First-principles data

formula; space group; functional; shear modulus G [GPa]; modulus of elasticity in tension [GPa]
tetragonal Hg2GeSiP4; I-4; r²SCAN; 43; 109